DFT results

1. Mg₃HfMn₂N₆ (C2/m, monoclinic): r²SCAN (remark: not the ground state) mean distance from Mn to its 6 nearest neighbours 2.052 Å